DFT results

- TlCu2RuCl8 in P-1: r²SCAN+rVV10 calculated least direct gap 0.09 eV, calculated band gap with spin-orbit coupling 0.07 eV
- EuHo2S4 in Pnma, orthorhombic: HSE06 hybrid DFT (remark: 4f levels left out) calculated least direct gap 1.65 eV
- K2GeO2 in P-1, triclinic: HSE06 hybrid DFT calculated least direct gap 2.71 eV, calculated band gap with spin-orbit coupling 2.71 eV
- Ca2MnSe3 in Pnma, orthorhombic: r2SCAN meta-GGA calculated least direct gap 2.02 eV
- RbCaCuCl4 in P21/m, monoclinic: HSE06 hybrid DFT calculated least direct gap 4.54 eV, calculated band gap with spin-orbit coupling 4.43 eV
- RbKNpF6 in P-31c: r2SCAN meta-GGA calculated least direct gap 2.02 eV, calculated band gap with spin-orbit coupling 1.95 eV
- AgSO4 in P-1, triclinic: HSE06 hybrid DFT calculated least direct gap 2.02 eV
- KInSiS4 in Cmcm, orthorhombic: HSE06 hybrid DFT calculated least direct gap 2.82 eV, calculated band gap with spin-orbit coupling 2.74 eV